{"formula": "parallel-stacked bilayer WSe2 along the AbA BcB → AbA CaC sliding path", "case": "anion positions in capital letters, lowest atomic plane first", "xc": "r²SCAN+rVV10", "remark": "not checked against measurements", "interlayer BE [meV/Å^2]": 21.25, "barrier height along the sliding path [meV per unit cell]": 14.36, "sliding energy barrier per unit area [meV/Å^2]": 1.519, "max. interlayer shear stress [MPa]": 401, "2D elastic tensor component C11 of one layer [N/m]": 132.2, "2D elastic tensor component C12 of one layer [N/m]": 25.9}
{"formula": "3-layer stack of α-In2Se3 (fourfold side down) in AbBcA BcCaB CaAbC stacking", "case": "anion positions in capital letters, lowest atomic plane first", "xc": "LDA", "remark": "not checked against measurements; rough, as the gap is nearly or fully closed; the LDA lacks long-range dispersion", "interlayer adhesion energy per interface [meV/Å^2]": 12.71}
{"formula": "5-layer stack of BN in Ab Bc Ab Bc Ca stacking", "case": "anion positions in capital letters, lowest atomic plane first", "xc": "LDA", "remark": "not checked against measurements; the LDA lacks long-range dispersion", "interlayer adhesion energy per interface [meV/Å^2]": 10.29}
{"formula": "5-layer MoSe2 with AbA BcB CaC AbA BcB stacking", "case": "anion positions in capital letters, lowest atomic plane first", "xc": "LDA", "remark": "not checked against measurements; the LDA lacks long-range dispersion", "interlayer adhesion energy per interface [meV/Å^2]": 12.87}
{"formula": "4-layer stack of H-MoTe2 in AbA BcB CbC AcA stacking", "case": "anion positions in capital letters, lowest atomic plane first", "xc": "LDA", "remark": "not checked against measurements; the LDA lacks long-range dispersion", "interlayer adhesion energy per interface [meV/Å^2]": 14.28}
{"formula": "4L-WS2 in the AbA-BcB-AbA-BcB configuration", "case": "anion positions in capital letters, lowest atomic plane first", "xc": "LDA", "remark": "not checked against measurements; the LDA lacks long-range dispersion", "interlayer adhesion energy per interface [meV/Å^2]": 12.10}
{"formula": "a 4-layer stack of InSe in AbbA BccB CbbC BccB stacking", "case": "sites lettered from the bottom, anions in capitals", "xc": "LDA", "remark": "not checked against measurements; the LDA lacks long-range dispersion", "interlayer adhesion energy per interface [meV/Å^2]": 9.94}
{"formula": "MoS2 (3 layers, stacked AbA BcB CaC)", "case": "anion positions in capital letters, lowest atomic plane first", "xc": "LDA", "remark": "not checked against measurements; the LDA lacks long-range dispersion", "interlayer adhesion energy per interface [meV/Å^2]": 12.69}